Computed values

compound & system & method & remark & electron affinity χ [eV] \\
\hline
Sb2SeTe2 & neutral Te-on-Se antisite in a sheet, 20-atom cell & HISS & doubtful & 4.48 \\